Calculated properties

When Li2SrAl2Ge2 in R-3m, rhombohedral is calculated with r²SCAN, the ρ_calc is 3.64 g cm⁻³, the formation energy ΔEcp relative to the most competing phases is -16 meV/atom, the cohesive energy (E_coh) is 3.31 eV per atom and the Fermi-level density of states is 0.12 per eV per atom.
When BaTe2 in I4/mcm, tetragonal is calculated with r²SCAN, the ρ_calc is 5.49 g cm⁻³, the formation energy ΔEcp relative to the most competing phases is -12 meV/atom and the cohesive energy (E_coh) is 3.62 eV per atom.
When CaPb2RuO6 in R-3, rhombohedral is calculated with r²SCAN, the ρ_calc is 7.85 g cm⁻³, the formation energy ΔEcp relative to the most competing phases is 36 meV/atom, the cohesive energy (E_coh) is 4.70 eV per atom and the Fermi-level density of states is 0.20 per eV per atom.
We ran r²SCAN on Ag6Zn7 in R-3m, rhombohedral and found that its ρ_calc is 9.16 g cm⁻³, its formation energy ΔEcp relative to the most competing phases is -8 meV/atom, its cohesive energy (E_coh) is 2.17 eV per atom and its Fermi-level density of states is 0.22 per eV per atom.
We ran r²SCAN on Rb2Ag2Zn in R-3m, rhombohedral and found that its ρ_calc is 3.69 g cm⁻³, its formation energy ΔEcp relative to the most competing phases is 29 meV/atom, its cohesive energy (E_coh) is 1.73 eV per atom and its Fermi-level density of states is 0.46 per eV per atom.
We ran r2SCAN+rVV10 on LaCuOTe in P4/nmm, tetragonal and found that its ρ_calc is 7.15 g cm⁻³, its formation energy ΔEcp relative to the most competing phases is 5 meV/atom and its cohesive energy (E_coh) is 5.54 eV per atom.
We ran r²SCAN on Cd3BeTe4 in P-43m and found that its ρ_calc is 5.61 g cm⁻³, its formation energy ΔEcp relative to the most competing phases is 32 meV/atom and its cohesive energy (E_coh) is 2.52 eV per atom.
We ran r²SCAN on NaMgSn in Imm2, orthorhombic and found that its ρ_calc is 3.47 g cm⁻³, its formation energy ΔEcp relative to the most competing phases is 84 meV/atom, its cohesive energy (E_coh) is 2.20 eV per atom and its Fermi-level density of states is 0.28 per eV per atom.
We ran r2SCAN+rVV10 on scheelite-type KReO4 and found that its ρ_calc is 4.91 g cm⁻³, its formation energy ΔEcp relative to the most competing phases is -206 meV/atom and its cohesive energy (E_coh) is 5.45 eV per atom. Measurements on it find a density of 4.68 g/cm³ (tetragonal).
We ran HSE06+D3 on SmI3·9H2O in Pmmn and found that its ρ_calc is 2.91 g cm⁻³ and its formation energy ΔEcp relative to the most competing phases is -24 meV/atom.
When ThOS in P4/nmm, tetragonal is calculated with r²SCAN, the ρ_calc is 8.68 g cm⁻³, the formation energy ΔEcp relative to the most competing phases is -103 meV/atom and the cohesive energy (E_coh) is 7.25 eV per atom. In experiments on it, the density is 8.78 g/cm³ (tetragonal).
We ran r²SCAN on Hf2ZrSb in Cmcm (no spin) and found that its ρ_calc is 10.54 g cm⁻³, its cohesive energy (E_coh) is 5.62 eV per atom and its Fermi-level density of states is 0.714 per eV per atom.
We ran r²SCAN on rock-salt TaC in Fm-3m and found that its ρ_calc is 14.43 g cm⁻³, its formation energy ΔEcp relative to the most competing phases is -30 meV/atom, its cohesive energy (E_coh) is 8.44 eV per atom and its Fermi-level density of states is 0.30 per eV per atom. In the lab, TaC (Fm-3m) shows a density of 14.65 g/cm³ (cubic, single crystal, 298 K) and a cohesive energy of 1635 kJ/mol (B1).
When ruarsite (RuAsS) is calculated with r2SCAN+rVV10, the ρ_calc is 7.15 g cm⁻³, the formation energy ΔEcp relative to the most competing phases is -17 meV/atom and the cohesive energy (E_coh) is 4.90 eV per atom. In experiments on it, the density is 7.08 g/cm³ (ruarsite).
We ran r2SCAN+rVV10 on P2H in C2/m, monoclinic and found that its ρ_calc is 2.07 g cm⁻³, its formation energy ΔEcp relative to the most competing phases is 12 meV/atom and its cohesive energy (E_coh) is 3.14 eV per atom. Experiment gives P2H (phase not stated) a density of 1.83 g/cm³ (292 K).
We ran r²SCAN on La2Ga2Ge3 in C2/m, monoclinic and found that its ρ_calc is 6.34 g cm⁻³, its formation energy ΔEcp relative to the most competing phases is 69 meV/atom, its cohesive energy (E_coh) is 4.26 eV per atom and its Fermi-level density of states is 0.52 per eV per atom.
When MgCd4S5 in I-4 is calculated with r2SCAN+rVV10, the ρ_calc is 4.31 g cm⁻³, the formation energy ΔEcp relative to the most competing phases is 13 meV/atom and the cohesive energy (E_coh) is 3.20 eV per atom.
When WC-type MoC is calculated with r²SCAN, the ρ_calc is 8.66 g cm⁻³, the formation energy ΔEcp relative to the most competing phases is -58 meV/atom, the cohesive energy (E_coh) is 6.77 eV per atom and the Fermi-level density of states is 0.19 per eV per atom. When it is measured, the density is 8.65 g/cm³ (γ, hexagonal).
We ran r²SCAN on FeCoSi in Pnma, orthorhombic and found that its ρ_calc is 7.17 g cm⁻³, its formation energy ΔEcp relative to the most competing phases is 128 meV/atom, its cohesive energy (E_coh) is 4.95 eV per atom and its Fermi-level density of states is 0.64 per eV per atom.
When Sr2GaN in Pnma, orthorhombic is calculated with r²SCAN, the ρ_calc is 4.38 g cm⁻³, the formation energy ΔEcp relative to the most competing phases is 41 meV/atom, the cohesive energy (E_coh) is 3.45 eV per atom and the Fermi-level density of states is 0.39 per eV per atom.
We ran r²SCAN on scheelite-type CaMoO4 and found that its ρ_calc is 4.27 g cm⁻³, its formation energy ΔEcp relative to the most competing phases is -186 meV/atom and its cohesive energy (E_coh) is 5.93 eV per atom. Measurements on it find a density of 4.35 g/cm³ (tetragonal, 298 K).
When Gd4O4Se3 in Amm2, orthorhombic is calculated with r2SCAN+rVV10, the ρ_calc is 7.63 g cm⁻³, the formation energy ΔEcp relative to the most competing phases is -11 meV/atom and the cohesive energy (E_coh) is 6.42 eV per atom. Measurements on Gd4O4Se3 (phase not stated) find a density of 7.35 g/cm³ (directly measured density).
We ran r2SCAN+rVV10 on InSiTe3 in P-31m, trigonal and found that its ρ_calc is 5.58 g cm⁻³, its formation energy ΔEcp relative to the most competing phases is -40 meV/atom and its cohesive energy (E_coh) is 3.29 eV per atom.
We ran r²SCAN on Co5O8 in F-43m, cubic and found that its ρ_calc is 5.58 g cm⁻³, its formation energy ΔEcp relative to the most competing phases is 59 meV/atom, its cohesive energy (E_coh) is 4.78 eV per atom and its Fermi-level density of states is 0.75 per eV per atom.
When ordered W0.25Mo0.75 in Fm-3m, cubic is calculated with r²SCAN, the ρ_calc is 12.47 g cm⁻³, the formation energy ΔEcp relative to the most competing phases is 1 meV/atom, the cohesive energy (E_coh) is 6.21 eV per atom and the Fermi-level density of states is 0.53 per eV per atom.
We ran r²SCAN on Y4C5 in Pbam, orthorhombic and found that its ρ_calc is 4.77 g cm⁻³, its formation energy ΔEcp relative to the most competing phases is 0 meV/atom, its cohesive energy (E_coh) is 6.53 eV per atom and its Fermi-level density of states is 0.35 per eV per atom.
When LaBO3 in Pnma is calculated with r²SCAN, the ρ_calc is 5.30 g cm⁻³, the formation energy ΔEcp relative to the most competing phases is -74 meV/atom and the cohesive energy (E_coh) is 7.05 eV per atom. Experiment gives LaBO3 (high-temperature monoclinic, P21/m) a density of 5.12 g/cm³ (X-ray density).
We ran r²SCAN on Ca3GaAs3 in Pnma, orthorhombic and found that its ρ_calc is 4.01 g cm⁻³, its formation energy ΔEcp relative to the most competing phases is -22 meV/atom and its cohesive energy (E_coh) is 3.73 eV per atom. As measured, it has a density of 4.02 g/cm³ (orthorhombic, calculated from X-ray cell).
We ran r²SCAN on Hf2MoAl3 in R-3m and found that its ρ_calc is 8.47 g cm⁻³, its formation energy ΔEcp relative to the most competing phases is -7 meV/atom, its cohesive energy (E_coh) is 5.31 eV per atom and its Fermi-level density of states is 0.61 per eV per atom.
We ran r²SCAN on LiPd in P-6m2 and found that its ρ_calc is 6.86 g cm⁻³, its formation energy ΔEcp relative to the most competing phases is -47 meV/atom, its cohesive energy (E_coh) is 3.25 eV per atom and its Fermi-level density of states is 0.27 per eV per atom.
When Ca5Sn3O in I4/mcm is calculated with HSE06, the ρ_calc is 3.71 g cm⁻³ and the formation energy ΔEcp relative to the most competing phases is 87 meV/atom.
We ran r2SCAN+rVV10 on Ba2CaRh in C2/m and found that its ρ_calc is 4.13 g cm⁻³, its formation energy ΔEcp relative to the most competing phases is 49 meV/atom, its cohesive energy (E_coh) is 3.30 eV per atom and its Fermi-level density of states is 0.78 per eV per atom.